Calculated properties

With r²SCAN+rVV10 with PBEsol's Born charges and ε∞, we obtain for perovskite-phase SrZrO₃ with 1 yttrium and 1 niobium co-substituted for zirconium in every 8 formula units (lowest-energy arrangement among those sampled, no residual stress, space group P1̄, pseudocubic axes a ≤ b ≤ c, single domain, 0 K, constant-strain conditions) (remark: this method missed its lab check) an average static permittivity ⟨εs⟩ of 51.0, a static relative permittivity along the a axis of 60.6, a static dielectric tensor component εbb of 59.5 and a c-axis static κ of 32.8.